A substitutional As impurity at the Se site in a sheet of GaSe (gallium selenide) (5.56% As doping) was studied in HSE06@PBE, where its ionization energy equals 5.88 eV.
Within PET-OMat-S (machine-learned potential), the AlGaO₃ (0001) surface (R3̄, no. 148) (t_film = 13.3 Å) is found to have a surface energy of 0.92 J/m2.
Within PET-OMAD-S (machine-learned potential), a neutral Sc vacancy in rock-salt ScC (Fm-3m) (54-atom cell, Sc-rich) is found to have a formation energy of 7.80 eV.
A neutral Si vacancy (next to 1 Sc and 3 Te) in ScSi2NbTe8 (Cm) (36-atom cell, from the pure elements) was studied in PBEsol, where its formation energy equals 0.65 eV.